We ran DFT (PBEsol) on α-gallium oxide [#167] and found that its d_Ga–O (3 nearest O) is 1.93 angstrom, its Ga–O bond-stretching force constant (3 nearest O neighbours) is 6.1 eV/Å², its d(Ga–O) for the 4th–6th nearest O atoms is 2.08 angstrom and its k_stretch(Ga–O) for the 4th–6th nearest O is 1.3 eV/Å².